Calculated properties

With r2SCAN on r2SCAN+rVV10 geometries, we obtain for a surface F atom (bonded to 3 Y; 0.3 Å below the surface's top heavy atom; one of 15 alike) of fluorinated bixbyite Y2O3(111) slab with 9.3 F atoms per nm² of surface (remark: one of several forms of this termination) a net Bader charge of the fluorine atom in the ground state of -0.84 e, a Bader charge of F with the core hole (hole charge included) of -0.04 e and a peak-to-peak variation of the initial-state fluorine 1s shift among like atoms of 0.86 eV. Calculations on F on O's site next to N on O's site in bixbyite In2O3 (space group Ia-3) (charge 0, atom: F with 4 In at 2.24 to 2.53 Å, 4 O at 2.68 to 2.87 Å and 1 N at 2.88 Å, part of the defect) with DFT-r2SCAN yield a net Bader charge on F in the ground state of -0.82 e. With r2SCAN on r2SCAN+rVV10 geometries, we obtain for an F atom (in F4S, which has no bond to the surface; bonded to S; F-S 1.69 Å; one of 2 alike) of reacted SF6 (split into F4S (with no bond to the surface) and 2 × F (on Si)) on H-terminated Si0.5Ge0.5(100)-(2×1) (one H per dimer atom) (areal coverage of 0.82 per square nanometer) (remark: one random arrangement of the alloy; other products may be lower; less sure, as electrons probably drifted into a level that the hole pulls down) a Bader charge of F with the core hole (hole charge included) of 0.03 e and an adsorbate Bader electron gain in the core-hole state (overstates charge transfer) of 0.13. Calculations on an F atom (in F5W; bonded to W, and to Al of the surface; F-W 2.07 Å, F-surface Al 1.87 Å; one of 2 alike) of reacted WF6 (split into F5W (on Al and Ni) and F (on Al)) on clean NiAl(110) (areal coverage of 1.08 per square nanometer) with r2SCAN on r2SCAN+rVV10 geometries (remark: other products may be lower) yield a net Bader charge of the fluorine atom in the ground state of -0.81 e, a Bader charge of F with the core hole (hole charge included) of -0.09 e and an adsorbate Bader electron gain in the core-hole state (overstates charge transfer) of 0.59. Calculations on the F–vacancy complex (FO–VO) in sinoite (Si2N2O) (charge +1, atom: F with 2 Si at 1.78 to 1.79 Å, part of the defect) with DFT-r2SCAN yield a net Bader charge on F in the ground state of -0.92 e. With r2SCAN on r2SCAN+rVV10 geometries, we obtain for an F atom (bonded to Si of the surface; one of 2 alike) of reacted NF3 (split into FNO (with O from the slab, with no bond to the surface) and 2 × F (on Si)) on amorphous SiO2 with a surface OH density of 4.1 nm⁻² (areal coverage of 0.69 per square nanometer) (remark: one small patch, and a learned potential made the glass; the surface is metastable, as it has a lower form; other products may be lower) a net Bader charge of the fluorine atom in the ground state of -0.84 e, a Bader charge of F with the core hole (hole charge included) of 0.00 e, an adsorbate Bader electron gain in the core-hole state (overstates charge transfer) of 0.18 and a peak-to-peak variation of the initial-state fluorine 1s shift among like atoms of 0.10 eV. Calculations on a surface F atom (bonded to Al of the adsorbate; 1.2 Å below the adsorbate-free surface's top heavy atom) beside reacted AlMe2(OiPr) (turned into C5H13AlFO (with F from the slab, on Si)) on F–Si(100)(2×1) with one Si–F bond per dimer atom (areal coverage of 0.85 per square nanometer) with r2SCAN on r2SCAN+rVV10 geometries (remark: other products may be lower) yield a net Bader charge of the fluorine atom in the ground state of -0.89 e and a Bader charge of F with the core hole (hole charge included) of -0.08 e. With r2SCAN on r2SCAN+rVV10 geometries, we obtain for an F atom (bonded to Si of the surface; one of 2 alike) of reacted WF6 (split into F4W (on N and Si) and 2 × F (on Si)) on bare (0001)-oriented β-Si3N4 surface (areal coverage of 0.67 per square nanometer) (remark: the surface is metastable, as it has a lower form; other products may be lower) a net Bader charge of the fluorine atom in the ground state of -0.85 e, a Bader charge of F with the core hole (hole charge included) of -0.03 e, an adsorbate Bader electron gain in the core-hole state (overstates charge transfer) of 0.15 and a peak-to-peak variation of the initial-state fluorine 1s shift among like atoms of 0.15 eV. With r2SCAN on r2SCAN+rVV10 geometries, we obtain for an F atom (bonded to Xe; one of 2 alike) of gaseous xenon difluoride (XeF2) (isolated gas-phase molecule) a net Bader charge of the fluorine atom in the ground state of -0.60 e and a Bader charge of F with the core hole (hole charge included) of 0.05 e. With DFT-r2SCAN, we obtain for a single F atom inserted into amorphous Ti35Al15N50 (in one cell, at the highest saddle of the easiest endless path, with nearby atoms Ti 1.91, Al 1.93, Ti 2.41 Å away) (remark: a learned potential made the glass) a F net atomic charge (Bader partitioning) of -0.87 e, a F partial volume (approx.) of 8.0 Å3 and a greatest distance moved by a host atom (one of the nitrogen atoms) of 0.89 Å. With r2SCAN on r2SCAN+rVV10 geometries, we obtain for an F atom (in C2F3O2; bonded to C; one of 3 alike) of the adsorbed product of the step OH* + CF3COOH → O2CCF3* + H2O on (-111)-oriented monoclinic ZrO2 after surface hydroxylation (4.5 × 10¹⁴ OH/cm² in bridging sites) (areal coverage of 0.75 per square nanometer) (remark: the product may have lower forms) a net Bader charge of the fluorine atom in the ground state of -0.66 e, a Bader charge of F with the core hole (hole charge included) of 0.08 e and an adsorbate Bader electron gain in the core-hole state (overstates charge transfer) of 0.11. Calculations on an F atom (bonded to In of the surface; F-surface In 2.09 Å) of reacted ClF3 (split into ClF2O (with O from the slab, on In) and F (on In)) on amorphous InGaZnO4 with a surface OH density of 6.9 nm⁻² (areal coverage of 0.86 per square nanometer) with r2SCAN on r2SCAN+rVV10 geometries (remark: one small patch, and a learned potential made the glass; the surface is metastable, as it has a lower form; other products may be lower) yield a net Bader charge of the fluorine atom in the ground state of -0.78 e, a Bader charge of F with the core hole (hole charge included) of -0.02 e and an adsorbate Bader electron gain in the core-hole state (overstates charge transfer) of 0.28. With DFT-r2SCAN, we obtain for an extra F atom in amorphous Ta36Si14N50 (in one cell, at the highest saddle of the easiest endless path, with nearby atoms Ta 2.05, Si 2.09, Ta 2.09, N 2.27, N 2.31, Ta 2.55 Å away) (remark: a learned potential made the glass) a F net atomic charge (Bader partitioning) of -0.85 e, a F partial volume (approx.) of 7.5 Å3 and a greatest distance moved by a host atom (one of the tantalum atoms) of 0.24 Å. Calculations on the B–F complex (BC–FC) in 4H-SiC (4H polytype, charge 0, on the C site with 4 Si at 1.89 Å, atom: F with 2 Si at 1.78 to 1.79 Å, part of the defect) with DFT-r2SCAN yield a net Bader charge on F in the ground state of -0.99 e. With DFT-r2SCAN, we obtain for F at an interstitial site (F_i) in Ru-Al compound RuAl (space group Pm-3m, cubic) (lowest-energy site, F coordinated by 2 Al and 2 Ru) a partial charge on fluorine from Bader analysis of -0.96 e and a volume of the F atom's Bader basin of 8.6 Å3. Calculations on an F atom (in C2F3O2; bonded to C; one of 3 alike) of reacted CF3COOH (split into C2F3O2 (on Ir) and H (on O)) on Ir(111) surface with a 1/4 ML (2×2) oxygen overlayer in fcc hollow sites (areal coverage of 0.98 per square nanometer) with r2SCAN on r2SCAN+rVV10 geometries (remark: other products may be lower) yield a net Bader charge of the fluorine atom in the ground state of -0.65 e, a Bader charge of F with the core hole (hole charge included) of 0.06 e and an adsorbate Bader electron gain in the core-hole state (overstates charge transfer) of 0.48. With r2SCAN on r2SCAN+rVV10 geometries, we obtain for an F atom (in F3Si; bonded to Si; one of 2 alike) of reacted SiF4 (split into F3Si (on Al, F and O) and F (on Al)) on amorphous Al2O3 surface with F at an areal density of 7.2 atoms/nm² (areal coverage of 0.90 per square nanometer) (remark: one small patch, and a learned potential made the glass; the surface is metastable, as it has a lower form; other products may be lower) a net Bader charge of the fluorine atom in the ground state of -0.82 e, a Bader charge of F with the core hole (hole charge included) of 0.01 e, an adsorbate Bader electron gain in the core-hole state (overstates charge transfer) of 0.14 and a peak-to-peak variation of the initial-state fluorine 1s shift among like atoms of 0.06 eV. Calculations on an F atom (bonded to S; F-S 1.56 Å; one of 2 alike) of gaseous sulfur tetrafluoride (SF4) (isolated gas-phase molecule) with r2SCAN on r2SCAN+rVV10 geometries yield a net Bader charge of the fluorine atom in the ground state of -0.67 e and a Bader charge of F with the core hole (hole charge included) of 0.05 e. Calculations on an F atom (bonded to C; one of 6 alike) of intact adsorbed hexafluoroacetylacetone (enol) on TiN(111) with a mixed O/OH termination (O:OH = 2:1) filling all sites of the next N layer (areal coverage of 1.08 per square nanometer) with r2SCAN on r2SCAN+rVV10 geometries (remark: an idealized termination; a bond of the surface opens) yield a net Bader charge of the fluorine atom in the ground state of -0.67 e, a Bader charge of F with the core hole (hole charge included) of 0.05 e, an adsorbate Bader electron gain in the core-hole state (overstates charge transfer) of 0.41 and a peak-to-peak variation of the initial-state fluorine 1s shift among like atoms of 0.37 eV. With r2SCAN on r2SCAN+rVV10 geometries, we obtain for an F atom (bonded to Ta of the surface; F-surface Ta 1.88 Å) of reacted NF3 (split into N (on Ta) and 3 × F (on Ta)) on clean, distorted cubic TaN(100) surface (areal coverage of 0.65 per square nanometer) (remark: the thin slab distorts; the surface is metastable, as it has a lower form; other products may be lower) a net Bader charge of the fluorine atom in the ground state of -0.67 e, a Bader charge of F with the core hole (hole charge included) of 0.01 e and an adsorbate Bader electron gain in the core-hole state (overstates charge transfer) of 0.34. Calculations on a single F atom inserted into amorphous Ta2N (in one cell, at the highest saddle of the easiest endless path, with nearby atoms Ta 2.08, Ta 2.10, Ta 2.12, N 2.38, Ta 2.54 Å away) with DFT-r2SCAN (remark: a learned potential made the glass) yield a F net atomic charge (Bader partitioning) of -0.82 e, a F partial volume (approx.) of 12.2 Å3 and a greatest distance moved by a host atom (one of the tantalum atoms) of 0.57 Å. With DFT-r2SCAN, we obtain for a single F atom inserted into amorphous W2N (in one cell, at the highest saddle of the easiest endless path, with nearby atoms W 2.06, W 2.08, W 2.26, W 2.51 Å away) (remark: a learned potential made the glass) a F net atomic charge (Bader partitioning) of -0.83 e, a F partial volume (approx.) of 10.8 Å3 and a greatest distance moved by a host atom (one of the tungsten atoms) of 0.62 Å. Calculations on a F monovacancy (VF) in cubic CaF2 (charge +1, atom: F with 4 Ca at 2.30 to 2.50 Å, 2.5 Å from the defect) with DFT-r2SCAN yield a net Bader charge on F in the ground state of -0.85 e and a F Bader charge variation ΔQ with respect to the perfect lattice of 0.00 e. Calculations on an F atom (in F5Mo; bonded to Mo) of the adsorbed product of the step MoF6 → MoF5* + F* on bare Al(111) (coverage 0.91 per nm²) with r2SCAN on r2SCAN+rVV10 geometries (remark: the product may have lower forms; a charge-transfer final state, so the main line may lie higher) yield a Bader charge of F with the core hole (hole charge included) of 0.01 e and an adsorbate Bader electron gain in the core-hole state (overstates charge transfer) of 1.02.